DFT results

Within rev-vdW-DF2, HfS2Se4Zr2 (P3m1, no. 156) (-1.5% (0001) biaxial strain) is found to have an energy relative to the unstrained structure of 4.982 meV/atom and a mean biaxial stress (tension positive) of -2.041 GPa.
In2N6Sc3Y (Amm2, no. 38) (-1.2% (001) biaxial strain) was studied in r²SCAN, where its energy relative to the unstrained structure equals 4.457 meV/atom and its mean biaxial stress (tension positive) equals -4.545 GPa.